DFT-r2SCAN gives Ca2Ni2Ge2N [C2/m] an interband contribution to ε_2 at 0.5 eV of 45, an interband contribution to ε_2 at 0.75 eV of 35, an interband contribution to ε_2 at 1 eV of 26, an interband contribution to ε_2 at 1.25 eV of 17, an interband contribution to ε_2 at 1.5 eV of 13 and an interband contribution to ε_2 at 2 eV of 9.8.